DFT results

Task: estimate the DFT-r2SCAN result for Mg and Ti co-doped wurtzite GaN (12.5% and 12.5% of cation sites, respectively) (0 GPa, Ga$_{36}$Mg$_{6}$Ti$_{6}$N$_{48}$ quasirandom supercell, single configuration) (remark: not checked against measurements).
Answer: a-axis lattice constant 3.225 angstrom and unit-cell edge c 5.183 angstrom

Q: What does HSE06 on r²SCAN+rVV10 geometries give for Sc-doped wurtzite AlN with Sc on 25% of cation sites ((0001)-oriented film at +2% biaxial strain, single Al$_{36}$Sc$_{12}$N$_{48}$ special quasirandom structure, lowest unconstrained polarization-switching path found for 48 formula units) (remark: not checked against measurements)?
A: The ferroelectric switching barrier is 62.5 meV per formula unit.